First-principles data

the reaction CH2C(CH2)CHO* + O* → CH2C(CH2)CO* + OH* on Ru(0001) | non-spin-polarized r2SCAN+rVV10//rev-vdW-DF2 in VASP (remark: the same calculation in rev-vdW-DF2 missed its lab check; these minima needn't be the lowest) | forward reaction barrier relative to the local minimum directly before the TS 1.219 eV | reverse E_a from the product-side minimum next to the TS 0.988 eV
the reaction SiH2N(C(CH3)(NCH3))(CH3)* → Me-amd* + SiH2* on CoSi(100), Me-amd: N,N'-dimethylacetamidinate | non-spin-polarized r2SCAN+rVV10//rev-vdW-DF2 in VASP (remark: the same calculation in rev-vdW-DF2 missed its lab check; these minima needn't be the lowest) | forward reaction barrier relative to the local minimum directly before the TS 0.095 eV | reverse E_a from the product-side minimum next to the TS 0.164 eV
the reaction CH2OH* → CHOH* + H* on Rh(211) | non-spin-polarized r2SCAN+rVV10//rev-vdW-DF2 (remark: the same calculation in rev-vdW-DF2 missed its lab check; these minima needn't be the lowest) | forward reaction barrier relative to the local minimum directly before the TS 0.067 eV | reverse E_a from the product-side minimum next to the TS 0.687 eV
loss of one Cl atom from adsorbed Mo(CH₃)Cl to the Mo(321) surface, leaving Mo(CH₃)* and Cl* | non-spin-polarized r2SCAN+rVV10//rev-vdW-DF2 in VASP (remark: the same calculation in rev-vdW-DF2 missed its lab check; these minima needn't be the lowest) | forward reaction barrier relative to the local minimum directly before the TS 0.057 eV | reverse E_a from the product-side minimum next to the TS 0.059 eV
the reaction CH3NH2* → CH3NH* + H* on γ-TiAl(110) | non-spin-polarized r2SCAN+rVV10//rev-vdW-DF2 (remark: the same calculation in rev-vdW-DF2 missed its lab check; these minima needn't be the lowest) | forward reaction barrier relative to the local minimum directly before the TS 1.059 eV | reverse E_a from the product-side minimum next to the TS 0.935 eV
the reaction CH3CH2CHC* → CH3CHCHC* + H* on NiSi(111) | non-spin-polarized r2SCAN+rVV10//rev-vdW-DF2 (remark: the same calculation in rev-vdW-DF2 missed its lab check; these minima needn't be the lowest) | forward reaction barrier relative to the local minimum directly before the TS 1.255 eV | reverse E_a from the product-side minimum next to the TS 0.529 eV
reaction NH* + O* → OH* + N* on ScSi(010) | non-spin-polarized r2SCAN+rVV10//rev-vdW-DF2 (remark: the same calculation in rev-vdW-DF2 missed its lab check; these minima needn't be the lowest) | forward reaction barrier relative to the local minimum directly before the TS 0.594 eV | reverse E_a from the product-side minimum next to the TS 0.240 eV
B–Cl bond scission of BCl* to B* + Cl* over Ir(111) | non-spin-polarized r2SCAN+rVV10//rev-vdW-DF2 (remark: the same calculation in rev-vdW-DF2 missed its lab check; these minima needn't be the lowest) | forward reaction barrier relative to the local minimum directly before the TS 1.200 eV | reverse E_a from the product-side minimum next to the TS 0.495 eV